* Bi₂O₆NH [Cm]: optB86b-vdW total magnetic moment per atom 0.0 μB/atom
* NaAuC2 [P4/mmm]: DFT-r2SCAN total magnetic moment per atom 0.0 μB/atom
* TcRuBiO₆ [R3]: DFT-r2SCAN total magnetic moment per atom 0.0 μB/atom
* LaRhSi [P4/nmm]: r2SCAN+rVV10 total magnetic moment per atom 0.0 μB/atom